| formula | space group | method | shear modulus G [GPa] | E [GPa] |
|---|---|---|---|---|
| CrF6Li | Pna2_1 | r²SCAN+U+rVV10 | 12 | 31 |